Calculated properties

Formula	Space group	System	Method	Density of states N(E) averaged over approximately E_F ± 0.2 eV [states/eV per atom]
La₈Ir₃(0001) surface	R3̄	8.1 Å film	BLYP	1.057